Simulation summary

We ran DFT (r2SCAN) on CaMg2Bi2 [P-3m1] and found that its magnetic moment is 0.00 μB/atom.

When tetragonal Bi2CdO2Se2 [P42/nmc] is calculated with r2SCAN+rVV10, the magnetic moment is 0.00 μB/atom.

When monoclinic Al2C4As2N2H16S7 [C2/c] is calculated with r2SCAN+rVV10, the magnetic moment is 0.00 μB/atom.

We ran r2SCAN+rVV10 on BaBi2Ta2O9 [I4/mmm] and found that its magnetic moment is 0.00 μB/atom.